First-principles data

When a nanosheet of ordered InSe$_{0.5}$S$_{0.5}$ (space group R3m) (4-layer) is calculated with HSE06@PBE, the calculated band gap is 1.3 eV.